Calculated properties

Task: estimate the PBEsol result for CoFe6 (110) (I4/mmm) (4.0 Å film).
Answer: total magnetic moment per atom 2.46 μB per atom

Q: What does PET-OMat-S (machine-learned potential) give for Ta3C2 (R-3m)?
A: The enthalpy of formation is -0.67 eV atom⁻¹.

Q: What does HSE06 give for K2BC3N3 (010) (Fdd2) (13.3 Å film)?
A: The calculated E_gap is 3.19 eV.

Task: estimate the HSE06 result for ZrHf2Ba3O9 (P-3m1).
Answer: calculated max. energy gap near EF 5.006 eV and calculated highest occupied to lowest unoccupied eigenvalue gap 5.006 eV

Task: estimate the r2SCAN result for Si substituting for P (site 4 of 8) in TlP5 (Pmc21) (1 in 20).
Answer: cell parameter a 6.485 Å, b-axis length 7.093 Å, c lattice constant 12.41 Å, avg. dopant–NN distance (2 neighbors) 2.331 Å and relative change in volume per atom -0.172 %

Q: What does HSE06 give for AlCuIrHf (110) (F-43m) (6.6 Å film) (remark: doubtful)?
A: The D(E) averaged from about 0.2 eV below to about 0.2 eV above EF is 0.402 states/eV per atom.

Q: What does vdW-DF-cx give for a neutral Al vacancy (site 4 of 6) in Ta2NbNi3Al6 (Cm) (36-atom cell)?
A: The D(E) averaged from about 0.4 eV below to about 0.4 eV above EF is 0.682 states/eV per atom.

Task: estimate the HSE06+D3(BJ) result for Nb2HfSe6 (C2/m).
Answer: calculated E_gap 0.00 eV

Task: estimate the PBEsol result for the (001) surface of CaTiF6 (Fm-3m) (4.1 Å film).
Answer: specific surface energy 0.35 J m-2

Task: estimate the PBEsol result for the V_Sn⁰ defect in SnAu2Sb2 (R-3m) (35-atom cell).
Answer: D(E) averaged from about 0.4 eV below to about 0.4 eV above EF 0.492 states/eV per atom

Task: estimate the SCAN+rVV10 result for the Ba_K defect in potassium iododichloride (KICl2) (P63/mmc) (1 in 8) (remark: doubtful: it includes the strain energy of another functional's geometry).
Answer: substitutional energy -1.34 eV

Q: What does BLYP+D3 give for alpha-Si3N4 (P31c) (remark: doubtful: it includes the strain energy of another functional's geometry)?
A: The enthalpy of formation is -1.35 eV atom⁻¹.
As measured, Si3N4 (P31c) has a formation enthalpy of -850.9 kJ/mol (α).

Q: What does HSE06+D3(BJ) give for the Bi_Hf defect in TiHfTe4 (P2/m) (1 in 4)?
A: The D(E) averaged from about 0.4 eV below to about 0.4 eV above EF is 0.189 states/eV per atom.

Task: estimate the PBEsol result for Zn4Mg5 (100) (I4/mmm) (4.4 Å film).
Answer: E_vac − EF 3.72 eV

Q: What does HSE06 give for Ir5W4Ta (P4/mmm)?
A: The calculated E_gap is 0.00 eV.

Task: estimate the HSE06 result for the (100) surface of Zr2InAl (I-4m2) (4.1 Å film).
Answer: D(E) averaged from about 0.2 eV below to about 0.2 eV above EF 0.444 states/eV per atom

Q: What does r2SCAN give for Cu2Ag2Co (001) (I4/mmm) (9.0 Å film)?
A: The E_vac − EF is 4.43 eV.

Task: estimate the rVV10 result for the V_W⁰ defect (site 2 of 2) in W3NbS6Se2 (P-6m2) (36-atom cell, from the pure elements).
Answer: formation energy 4.85 eV

Q: What does HSE06 give for the (010) surface of SrCa5Se6 (C2/m) (6.3 Å film)?
A: The calculated minimum direct energy gap is 1.872 eV.

Task: estimate the LDA result for Zr6AlTe2 (P31m).
Answer: D(E) averaged from about 0.4 eV below to about 0.4 eV above EF 0.789 states/eV per atom

Q: What does rev-vdW-DF2 give for the Nb_Sc defect in Rh7Sc4Ge6 (Im-3m) (1 in 8) (remark: doubtful: it includes the strain energy of another functional's geometry)?
A: The substitutional energy is 1.86 eV.

Q: What does r²SCAN+D3(BJ) give for the (110) surface of TiPdSi (Pnma) (4.8 Å film)?
A: The calculated E_gap is 0.00 eV.

Q: What does PBEsol give for Pd3ZrSc2 (P4/mmm)?
A: The D(E) averaged from about 0.2 eV below to about 0.2 eV above EF is 0.842 states/eV per atom, the stiffness matrix element C11 is 123.9 GPa, the stiffness matrix element C12 is 136.0 GPa, the stiffness matrix element C13 is 128.3 GPa, the stiffness matrix element C33 is 167.4 GPa and the stiffness matrix element C44 is 46.50 GPa.

Q: What does r2SCAN give for the V_In⁰ defect (10-fold site) in In3Sr2 (Fdd2) (30-atom cell, In-rich)?
A: The formation energy is 1.00 eV.